- Ca2LuAu7P3 (I-4m2): BLYP average DOS within approximately ±0.4 eV of the Fermi level 0.380 states/eV per atom
- HfTaMn2 (I41/amd): MGGAC average DOS within approximately ±0.4 eV of the Fermi level 0.717 states/eV per atom, spin polarisation of the electronic states near the Fermi level -49.42 %, largest on-site spin moment 0.427 μB
- Cu4PtNi (Pm): HSEsol average DOS within approximately ±0.4 eV of the Fermi level 0.311 states/eV per atom
- Nb2Mo3Se10 (Cm), at 2 GPa: r2SCAN+D3(BJ) (remark: doubtful: the average over energy may be far from the value at the Fermi level itself, and can even change the other way) average DOS within approximately ±0.4 eV of the Fermi level 0.269 states/eV per atom
- Sn2PdNiO8 (Imm2): PBEsol (remark: doubtful: the average over energy may be far from the value at the Fermi level itself, and can even change the other way) average DOS within approximately ±0.4 eV of the Fermi level 0.418 states/eV per atom
- CuCoSnSe4 (Imma): PBEsol average DOS within approximately ±0.4 eV of the Fermi level 0.378 states/eV per atom, GH 35.59 GPa, Hill-averaged Young's modulus 93.12 GPa, isotropic Poisson ratio (VRH) 0.308, polycrystalline longitudinal sound velocity 4.444 km s⁻¹, transverse elastic wave velocity in the polycrystal 2.341 km s⁻¹
- Sn3GeSi8 (Cm), under uniaxial strain of -0.75% in the [001] direction: LDA average DOS within approximately ±0.4 eV of the Fermi level 0.090 states/eV per atom, strain energy per atom 0.413 meV atom⁻¹, axial stress under uniaxial loading (tensile positive) -0.773 GPa
- Rh5Ir5Mn2 (Pmmm): vdW-DF-C09 average DOS within approximately ±0.4 eV of the Fermi level 1.041 states/eV per atom, spin polarisation of the electronic states near the Fermi level 22.63 %, largest on-site spin moment 2.651 μB
- NiCoFe2Ge8 (Immm), (010)-plane biaxial strain: -1.6%: AM05 average DOS within approximately ±0.4 eV of the Fermi level 0.429 states/eV per atom, spin polarisation of the electronic states near the Fermi level 10.96 %, largest on-site spin moment 0.425 μB
- CuCo3Nb8 (C222): r2SCAN average DOS within approximately ±0.4 eV of the Fermi level 0.985 states/eV per atom
- Li7Nb12N24 (P-1), on the lattice of Li7Nb12O24: PBEsol average DOS within approximately ±0.4 eV of the Fermi level 0.262 states/eV per atom, GH 40.22 GPa, Hill-averaged Young's modulus 109.0 GPa, isotropic Poisson ratio (VRH) 0.355, polycrystalline longitudinal sound velocity 5.777 km s⁻¹, transverse elastic wave velocity in the polycrystal 2.735 km s⁻¹
- Nb2Ir3Ru3 (P-3m1): SCAN average DOS within approximately ±0.4 eV of the Fermi level 0.930 states/eV per atom